Calculations on the gas-phase reaction VO(OH)3 → VO(OH)2 + OH with a collision-limit estimate on ωB97M(2)//PBE0-D3(BJ) (remark: not checked against measurements) yield a log10 of an upper bound on the high-pressure rate constant in s⁻¹ (200 °C) of -26.7, a log10 of an upper bound on the high-pressure rate constant in s⁻¹ (300 °C) of -18.8 and a log10 of an upper bound on the high-pressure rate constant in s⁻¹ (400 °C) of -13.3.
With harmonic transition-state theory on r2SCAN+rVV10//rev-vdW-DF2, we obtain for the reaction Co(Me-amd)2* → Co(CH3NC(CH3)NCH2)(Me-amd)* + H* on Al/Co-terminated CoAl(110) (Me-amd: N,N'-dimethylacetamidinate) (remark: the same calculation in rev-vdW-DF2 missed its lab check on barriers; may be bound too weakly, as this method favours another spin; the slab's lower magnetic state isn't used) a log10 of the forward rate constant in s⁻¹ (200 °C) of 7.6, a log10 of the forward rate constant in s⁻¹ (300 °C) of 8.4, a log10 of the forward rate constant in s⁻¹ (400 °C) of 9.1 and a log10 of the reaction probability per collision from the gas (300 °C) of 0.0.
Calculations on the dissociation step SiH3SiH2(ad) → SiH3(ad) + SiH2(ad) on Co/Si-terminated CoSi(100) precovered with 12.8 × 10¹⁴ Si atoms/cm² (1.17 nm² cell) with harmonic transition-state theory on RPBE//rev-vdW-DF2 yield a log10 of the forward rate constant in s⁻¹ (200 °C) of 0.1, a log10 of the forward rate constant in s⁻¹ (300 °C) of 2.2, a log10 of the forward rate constant in s⁻¹ (400 °C) of 3.6 and a log10 of the backward rate constant in s⁻¹ (300 °C, per site at unit coverages) of 0.6.
Calculations on a Cr dopant on a Hf site in monoclinic HfO2 (charge +1, spin 1/2, about C1 symmetry, nucleus: Cr with 6 O at 1.64 to 2.22 Å, part of the defect and with the most spin) with HSE (remark: transition-metal guests' couplings missed their lab check; the orbital term is left out, and may be large) yield an isotropic ⁵³Cr hyperfine coupling a of 27.4 MHz and an axial ⁵³Cr hyperfine coupling b (A∥ = a + 2b) of 27.2 MHz.
Calculations on the gas-phase reaction TiCl3(acac) → TiCl3 + acac (acac: acetylacetonato) with PBE0-D3(BJ) yield a shortest Ti-O distance to the leaving ligand in the reactant of 1.911 Å, a longest Ti-O distance to the leaving ligand in the reactant of 2.011 Å, a total Wiberg-Mayer bond order to the leaving ligand of 1.12, a Bader charge on the leaving ligand in the reactant of -0.54 e and an electronic dissociation energy to unrelaxed fragments of 488 kJ/mol.
Calculations on a Cl atom (in AlClHO; bonded to Al) of the adsorbed product of the step O-AlMeCl* + H2O → O-AlCl(OH)* + CH4 (earlier: AlMe2Cl monomer binds at O-H and loses Me as CH4) on amorphous InGaZnO4 bearing 6.9 OH groups per square nanometer (coverage 0.86 per nm²) with PBEsol ΔSCF on r2SCAN+rVV10 geometries (remark: its lab check passed, but had no case like this; one small patch, and a learned potential made the glass; the surface is metastable, as it has a lower form; the product may have lower forms) yield a core-level Cl 2p3/2 binding energy (from the vacuum level of the adsorbate-free surface, calibrated to one measured line) of 204.14 eV.
Calculations on SiH3OC(CH3)(CHC(CH3)(O))(a) → acac(a) + SiH3(a) on CoSi2 (110) with Co/Si termination (acac: acetylacetonate) with r2SCAN+rVV10//rev-vdW-DF2 (remark: the same calculation in rev-vdW-DF2 missed its lab check; a lower, chelated state may have been missed; it probably has a faster way to split) yield an activation barrier from the adsorbed reactant of 0.92 eV.
With r2SCAN+rVV10, we obtain for the reaction Ga* + 3 F* + 2 SiCl4(g) → Ga vacancy + GaFCl2(g) + 2 SiFCl3(g) at a top Ga atom (originally bonded to 3 F and 2 O) on fluorinated (010)-oriented beta-phase Ga2O3, fluorine areal density 11.6×10¹⁴ cm⁻² (1.37 nm² cell) (remark: this method missed its lab check on which materials etch; the surface is metastable, as it has a lower form) an overall reaction energy per atom removed of 3.09 eV.